Q: What does rev-vdW-DF2 give for SiH3SiH2 adsorbed on Si-terminated CoSi2(111) precovered with 9.9 Cl per nm² (1.12 nm² cell) (remark: the surface itself rearranges; the layer rearranges into a lower form than its reference; an adsorbed state may be short-lived; the layer has a lower arrangement that the search missed; may include a further rebuilding of the surface)?
A: The shortest Si_ads–Si_surf distance is 2.43 angstrom, the longest Si-H bond length in the adsorbate is 1.50 angstrom and the Si–Si bond length in the adsorbate is 2.36 angstrom.

Task: estimate the rev-vdW-DF2 result for SiBr adsorbed on Si-terminated Mo3Si(110) precovered with 17.7 Si per nm² (1.35 nm² cell) (remark: the surface itself rearranges; the search may have missed a lower arrangement of the layer).
Answer: shortest Si_ads–Si_surf distance 2.40 angstrom and d(Si–Br) in the adsorbate 2.27 angstrom

Q: What does rev-vdW-DF2 give for SiHCl2 adsorbed on Si-terminated TaSi2(10-12) precovered with 11.8 Si per nm² (1.53 nm² cell)?
A: The shortest Si_ads–Si_surf distance is 2.34 angstrom, the longest Cl-Si bond length in the adsorbate is 2.08 angstrom and the d(Si–H) in the adsorbate is 1.49 angstrom.

Q: What does rev-vdW-DF2 give for SiH3SiH2 adsorbed on Si-terminated NbSi2(10-12) precovered with 6.5 Br per nm² (1.53 nm² cell) (remark: the surface itself rearranges; the layer rearranges into a higher form than its reference, and a lower one may exist; an adsorbed state may be short-lived)?
A: The shortest Si_ads–Si_surf distance is 2.47 angstrom, the shortest Si–Nb bond length between adsorbate and surface is 2.63 angstrom, the shortest H–Nb bond length between adsorbate and surface is 1.88 angstrom, the longest Si-H bond length in the adsorbate is 1.78 angstrom and the Si–Si bond length in the adsorbate is 2.37 angstrom.